Relaxed structures from a DFT study of the etch step *Hf + *OH + HBr(g) → *Hf-Br + H2O(g) (HBr turning OH into H2O) on amorphous HfO2 with 6.7 OH per nm²

They can include metastable forms and reference structures, such as a clean host or a free molecule. Learned potentials proposed many of the starting structures, and made any amorphous part.

A slab (BrH13Hf28O62), relaxed in r2SCAN+rVV10 with the first 49 atoms held:
104
Lattice="11.0452 0 0 -0.3012 10.8186 0 0 0 27.5" pbc="T T F"
H 3.936 6.808 6
O 4.147 7.473 6.655
H 0.503 1.544 7.021
H 2.618 3.776 7.005
O 1.034 0.885 7.479
O 1.971 3.436 7.627
H 6.892 8.544 7.691
O 1.544 9.102 7.869
O 9.528 8.735 8.066
Hf 3.057 7.979 8.209
H 4.377 10.627 8.22
O 2.018 6.307 8.3
O 4.565 9.685 8.312
O 6.901 8.257 8.61
Hf -0.088 9.996 8.559
O 10.165 4.413 8.75
Hf 2.333 1.742 8.914
O 4.261 1.958 8.916
Hf 1.026 4.792 8.981
H 6.879 6.044 8.958
O 9.872 0.572 9.287
O 6.962 5.309 9.578
O 7.571 2.533 9.751
Hf 8.725 8.243 9.782
O 1.72 0.124 9.932
Hf 5.617 9.168 10.042
O 1.548 3.061 10.13
Hf 8.717 4.309 10.109
O 3.958 7.954 10.117
Hf 5.618 2.347 10.356
O 9.403 6.454 10.389
O 10.53 9.066 10.431
O 5.564 0.263 10.567
Hf 8.797 1.012 10.78
O 7.66 9.826 10.836
O 0.983 5.385 10.872
O 5.046 4.194 10.951
O 6.887 7.56 10.973
O 9.74 2.813 11.215
Hf 6.206 5.764 11.69
O 1.466 8.172 11.661
Hf 0.733 10.249 11.7
Hf -0.152 6.857 11.828
Hf 0.517 3.438 11.92
O 7.726 4.499 11.956
O 4.279 2.079 12.061
O 6.846 1.814 12.203
Hf 3.387 7.977 12.179
O 5.192 9.052 12.168
O 9.956 0.16 12.263
O 0.979 1.476 12.337
O 4.173 6.111 12.329
O 2.798 10.173 12.549
Hf 5.155 0.301 12.636
O 10.298 5.036 12.596
Hf 7.384 8.698 12.742
Hf 4.027 4.006 12.765
O 9.41 8.089 12.786
O 2.091 3.861 13.162
O 6.735 6.886 13.47
O 6.687 10.458 13.489
Hf 7.475 3.123 13.618
O 5.766 4.245 13.627
O 0.453 9.9 13.729
O 0.394 6.869 13.915
Hf 10.786 1.058 13.988
O -0.075 3.15 14.228
O 3.023 8.103 14.24
O 8.858 1.724 14.258
O 4.421 0.17 14.528
Hf 10.221 5.151 14.58
Hf 10.158 8.593 14.747
O 8.276 4.698 14.806
O 7.952 8.766 14.819
Hf 2.252 10.084 14.76
H 5.795 4.888 14.941
O 3.211 5.175 15.01
Hf 7.916 0.125 15.14
O 1.571 1.219 15.067
O 6.561 1.857 15.093
Hf 1.851 3.312 15.161
O 3.899 2.856 15.335
Hf 7.42 6.703 15.38
Hf 1.93 6.801 15.371
O 9.634 10.517 15.391
O 9.461 6.837 15.611
O 0.752 5.049 15.808
O 5.868 5.332 15.866
O 1.002 8.605 15.86
Hf 4.945 1.302 16.111
O 3.122 10.658 16.704
O 6.246 10.679 16.698
Hf 4.172 4.623 16.759
O 6.671 7.726 16.925
H 6.175 9.745 16.983
O 3.005 6.434 17.147
O 2.337 3.579 17.243
H 2.549 10.67 17.476
O 5.061 2.792 17.591
H 6.206 7.255 17.631
H 1.674 4.14 17.66
H 3.131 6.881 17.989
H 5.501 2.932 18.434
Br 5.112 5.49 19.122
